First-principles data

gallium nitride (GaN), (N_i + Sc_Ga) complex, charge 0, spin 1/2, about C1 symmetry, nucleus: Ga with 4 N at 1.93 to 1.96 Å, 4.48 Å from the atom with the most spin by DD-PBE0 on HSE06 geometries → ⁶⁹Ga quadrupole coupling constant 5.30 MHz, net spin within the atom's Voronoi cell 0.003 electrons